When the (1 0 0) facet of WRuNi2 (I4/mmm) (t_film = 5.4 Å) is calculated with WC (remark: doubtful: it includes the strain energy of another functional's geometry), the E_surf is 3.43 J/m².
When W2MoN3 (P-6m2) is calculated with AM05, the density of states within about 0.4 eV of the Fermi energy is 0.517 states/eV per atom.
We ran mBEEF on BaAl2Se2Te2 (Cccm) and found that its conduction-band effective mass is 0.50 m₀.
When Sb6S4Te5 (C2/m) is calculated with rev-vdW-DF2 (remark: doubtful: it includes the strain energy of another functional's geometry), the heat of formation is -0.17 eV atom⁻¹.
When the (1 0 0) facet of BaGa3Al (I4mm) (t_film = 6.8 Å) is calculated with N12, the density of states within about 0.2 eV of the Fermi energy is 0.572 states/eV per atom.
We ran PET-OMat-S (machine-learned potential) on IrCo4 (I4/m) and found that its C44 is 139.6 GPa, its Poisson's ratio (Hill) is 0.212, its polycrystalline longitudinal sound velocity is 4.659 km/s, its transverse elastic wave velocity in the polycrystal is 2.816 km/s and its Θ_D (elastic) is 408.5 K.
We ran PBEsol on a neutral Te vacancy (V(Te)) (next to 3 La, 1 Sc and 2 Y) in La3Y2ScTe6 (C2/m) (36-atom supercell, referenced to the pure elements) and found that its formation enthalpy is 3.75 eV.
We ran r2SCAN on Mg4ZrTiO8 (P-1) and found that its volumetric mass density is 3.534 g/cm3, its mean nearest-neighbour distance is 1.962 angstrom, its cell length a is 5.699 angstrom, its b is 6.005 angstrom, its lattice parameter c is 6.011 angstrom and its mean Zr–neighbor distance (6 nearest neighbors) is 2.110 angstrom.
We ran SOGGA on CuAgSn8 (C222) and found that its V/N is 23.7 Å3/atom.
We ran rev-vdW-DF2 on a 2D form of FePbO3 (R-3) (1L nanosheet) and found that its density of states within about 0.2 eV of the Fermi energy is 0.651 states/eV per atom, its spin polarization near the Fermi level is -100 % and its largest local magnetic moment (spin contribution) is 1.622 μ_B.
When a 2D form of TaSn2S2Se4 (C2/m) (1L nanosheet) is calculated with LDA, the density of states within about 0.2 eV of the Fermi energy is 0.199 states/eV per atom.
We ran HSE06 on the (10-10) facet of V2W7 (P-3m1) (t_film = 3.8 Å) (remark: doubtful: it includes the strain energy of another functional's geometry) and found that its E_surf is 3.65 J/m².
We ran r2SCAN on Cr3Pt5 (Cmmm) and found that its bulk modulus B is 209 GPa.
We ran r2SCAN on a neutral Au vacancy in La2AuCu2 (P4/mbm) (30-atom cell) and found that its average outward breathing displacement of the defect's nearest neighbours is 0.158 angstrom and its displacement d_max of the most displaced host atom is 0.171 angstrom.
When a Mn atom occupying a Ti lattice site (Mn(Ti)) (site 2 of 2) in Ti3MoCo2Si3 (Amm2) (site fraction 1/12) is calculated with HSE06 (remark: doubtful: it relaxed to a cell whose proportions differ from the given one's by over 8%), the density of states within about 0.4 eV of the Fermi energy is 0.269 states/eV per atom, the spin polarization near the Fermi level is 15.96 %, the M_tot per cell is 15.33 μ_B and the largest local magnetic moment (spin contribution) is 3.952 μ_B.
When the (10-10) facet of Mg3Y3PtPd2 (P-62m) (t_film = 6.3 Å) is calculated with r2SCAN, the mean nearest-neighbour distance is 2.783 angstrom, the height difference between the highest and lowest nuclei in the film is 4.840 angstrom and the shortest interatomic distance is 2.688 angstrom.